1. amorphous Ta2O5, reaction Ta-O + HCl → Ta-Cl + H-O of one molecule with one Ta-O bond, at one 2.01 Å bond picked for a low transition state, with the attacked Ta bonded to 5 O, and the leaving O to 3 Ta at angles of 100° and 141° to the bond, with the molecule beside it, before it reacts: r2SCAN+rVV10 (remark: a learned potential made the glass) Bader charge on Ta at the site of attack 2.92 e, Bader charge on the leaving O atom -1.26 e, Bader charge on the Cl atom of the molecule -0.32 e, atoms-in-molecules (AIM) net charge of the transferred hydrogen 0.35 e
2. zinc-blende GaP in F-43m, vacancy of P, net spin 1 μB at charge +2 and 0 μB at charge +1: DFT-r2SCAN (remark: one charge is never the lowest (negative U); one charge would lose its carrier to a band) offset ΔQ of the potential energy curve minima for charge states +2 and +1 6.56 amu^½ Å, maximum atomic displacement between charge states +2 and +1 0.51 Å